Computed values

crystal & symmetry & functional & effective DOS Nv (T = 300 K) [per cm³] & valence-band separation Ev1 − Ev2 within the VBM spin channel [eV] & energy separation between the spin-up and spin-down valence-band maxima [eV] \\
\hline
VP₂H₈Br₆ & No. 87 & r2SCAN+rVV10 & 1.8e+20 & 0.25 & 0.30 \\
NiMn₂SnO₆ & No. 1 & r2SCAN+U & 1.2e+20 & 0.54 & 1.24 \\